Calculated properties

HSE06 gives a Si atom (bonded to 1 H at 1.56 Å and 3 Si at 2.33 to 2.34 Å; bonded to the added H; 0.9 Å into the Si from the interface) at interstitial H (charge +1; at the interface) in a stack of commensurately grown Si0.5Ge0.5 on the (001) surface of silicon (remark: one small model of the interface) a net charge on Si from ground-state IAO population analysis of 0.21 e. HSE06 gives a Si atom (bonded to 3 O at 1.58 Å and 1 H at 1.61 Å; bonded to the added H; 5.1 Å into the amorphous SiO2 from the interface) at an O vacancy with added H (charge +1; 5.7 Å into the amorphous SiO2 from the interface) in a stack of amorphous InGaZnO4 capped with amorphous SiO2 (model no. 2) (remark: one small model of the interface) a net charge on Si from ground-state IAO population analysis of 1.78 e. HSE06 gives a Si atom (bonded to 3 O at 1.63 to 1.65 Å and 1 Si at 2.43 Å; 1.4 Å from the defect's centre; 4.5 Å into the amorphous SiO2 from the interface) at an O vacancy (charge 0; 5.2 Å into the amorphous SiO2 from the interface) in a stack of SiO2 on Si3N4 (remark: one small model of the interface) a net charge on Si from ground-state IAO population analysis of 1.40 e. HSE06 gives a Si atom (bonded to 5 O at 1.61 to 1.96 Å; 1.3 Å into the amorphous SiO2 from the interface) in a stack of a-SiO2 on rutile SnO2(101) (remark: one small model of the interface) a net charge on Si from ground-state IAO population analysis of 1.74 e. HSE06 predicts that a Si atom (bonded to 4 N at 1.71 to 1.76 Å; 3.2 Å from the defect's centre; 4.7 Å into the amorphous Si3N4 from the interface) at an N vacancy (charge +1; 3.6 Å into the amorphous Si3N4 from the interface) in a stack of Si3N4 on Si(111) (remark: one small model of the interface; atoms move off their sites) has a net charge on Si from ground-state IAO population analysis of 1.48 e. HSE06 gives a Si atom (bonded to 3 Si at 2.36 to 2.50 Å; 2.0 Å from the defect's centre; 7.8 Å into the Si from the other interface) at a Si vacancy (charge 0; 7.5 Å into the Si from the interface) in a stack of commensurately grown Si0.75Ge0.25 on the (001) surface of silicon (remark: one small model of the interface) a net charge on Si from ground-state IAO population analysis of -0.02 e. HSE06 gives a Si atom (bonded to 3 O at 1.62 to 1.65 Å and 1 Si at 2.63 Å; 1.4 Å from the defect's centre; 3.3 Å into the amorphous SiO2 from the interface) at an O vacancy (charge 0; 3.0 Å into the amorphous SiO2 from the interface) in a stack of Si0.5Ge0.5(001)/SiO2 heterostructure with the Si0.5Ge0.5 epitaxially strained to Si (remark: one small model of the interface; the alloy is an ordered stand-in) a net charge on Si from ground-state IAO population analysis of 1.41 e. HSE06 gives a Si atom (bonded to 4 C at 1.73 to 1.95 Å; 2.8 Å from the defect's centre; 3.7 Å into the 4H-SiC from the interface at the Si face (0001) of 4H-SiC) at a Si vacancy (charge +2; 5.8 Å into the 4H-SiC from the interface at the Si face (0001) of 4H-SiC) in a stack of SiO2 on 4H-SiC(0001) and (000-1) (remark: one small model of the interface; atoms move off their sites) a net charge on Si from ground-state IAO population analysis of 1.09 e. HSE06 gives a Si atom (bonded to 1 O at 1.66 Å and 3 Si at 2.38 to 2.47 Å; 2.0 Å from the defect's centre; 0.4 Å into the Si0.75Ge0.25 from the Si0.75Ge0.25/SiO2 interface at the channel's upper face) at an O vacancy with added F (charge -1; 0.6 Å into the amorphous SiO2 from the Si0.75Ge0.25/SiO2 interface at the channel's upper face) in a stack of HfO2/SiO2 on strained Si0.75Ge0.25(001) lattice-matched in plane to Si (remark: one small model of the interface; the alloy is an ordered stand-in) a net charge on Si from ground-state IAO population analysis of 0.52 e. HSE06 predicts that a Si atom (bonded to 3 O at 1.62 to 1.66 Å and 1 Si at 2.51 Å; 1.2 Å from the defect's centre; 2.5 Å into the amorphous SiO2 from the Si/SiO2 interface at the channel's upper face) at an O vacancy (charge 0; 2.2 Å into the amorphous SiO2 from the Si/SiO2 interface at the channel's upper face) in a stack of (001) silicon with ZrO2 over an interlayer of SiO2 (remark: one small model of the interface) has a net charge on Si from ground-state IAO population analysis of 1.39 e. HSE06 gives a Si atom (bonded to 3 Si at 2.35 to 2.36 Å; 0.0 Å from the defect's centre; 0.7 Å into the Si from the interface) at a Si dangling bond (backed by three Si, a centre of the Pb family) (charge -1; 0.7 Å into the Si from the interface) in a stack of SiO2/Si(111) stack (remark: one small model of the interface) a net charge on Si from ground-state IAO population analysis of -0.26 e.